B1WC gives CuB2SnO6 (P-1) (remark: doubtful) a calculated largest spacing between adjacent energy levels near the Fermi level of 3.003 eV.
hybrid DFT (HSE06) predicts that the (110) facet of Nb5Pd4As4 (I4/m) (thickness t = 22.2 Å) has a work function of 4.2 eV.
HSEsol+SOC predicts that stannite Cu2HgGeTe4 (I-42m) (remark: doubtful: so small a gap may close between the k-points) has a calculated band gap Eg of 0.1 eV.
DFT (r2SCAN) gives the P_Se defect in CaCu2Sb2O4Se2 (P-1) (1-in-8 replacement) (remark: doubtful: it includes the strain energy of another functional's geometry) an energy of substitution of 1.1 eV.
RPA@r²SCAN predicts that Nb5VCr2 (C2) (remark: doubtful: it includes the strain energy of another functional's geometry) has an energy of mixing ΔE_mix (reference states: V3Cr and Nb3Cr, both in space group Immm) of 12.39 meV atom⁻¹.
r²SCAN+D3(BJ) gives a 2D sheet of SnSSe (P63mc) (number of layers: 3) a cleaving energy of 0.3 J m-2.
hybrid DFT (HSE06) gives the (001) facet of Ag4Cu (C2/c) (thickness t = 9.2 Å) (remark: doubtful: it includes the strain energy of another functional's geometry) a surface formation energy of 0.8 J m-2.
DFT (PBEsol) predicts that gamma-MnO2 (C2/m) (remark: not the ground state) has a total magnetic moment per atom of 1.0 Bohr magnetons per atom.
mBEEF gives a neutral Ta vacancy (11-fold site) in Ta5Ni4P4 (P-1) (26-atom cell) a mean density of states in a window of roughly ±0.4 eV centred on EF of 0.480 states/eV per atom.
hybrid DFT (HSE06) predicts that a (001) film of CaInF6 (about 13 Å thick, with Cl for the outermost F) has a mean density of states in a window of roughly ±0.2 eV centred on EF of 1.224 states/eV per atom.
DFT (r2SCAN) gives the (110) facet of Rh4NiIn5 (P4/mmm) (thickness t = 6.6 Å) (remark: doubtful) a mean density of states in a window of roughly ±0.2 eV centred on EF of 0.521 states/eV per atom.
hybrid DFT (HSE06) gives the (100) facet of InGa4As5 (I-4m2) (thickness t = 6.1 Å) a VBM depth below vacuum of 5.3 eV.
WC gives Ba2InGaO5 (Cm) (remark: doubtful: it includes the strain energy of another functional's geometry) an energy of mixing ΔE_mix (reference states: Ba2In2O5 and Ba2Ga2O5, both in space group C2/m) of 17.33 meV atom⁻¹.
hybrid DFT (HSE06) predicts that the (010) facet of Sc3Mn2PdGe3 (Amm2) (thickness t = 16.9 Å) (remark: not the ground state) has a calculated band gap Eg of 0.0 eV.
N12-SX gives vanadium on the tungsten site in a sheet of Ag2WSe4 (1-in-4 replacement) a calculated largest spacing between adjacent energy levels near the Fermi level of 1.365 eV and a max. atomic spin moment ms of 0.097 μ_B.
DFT (LDA) gives a neutral Ir vacancy in WIr3 (Pm-3m) (32-atom cell, W-rich) (remark: doubtful: it includes the strain energy of another functional's geometry) a formation enthalpy of 3.2 eV.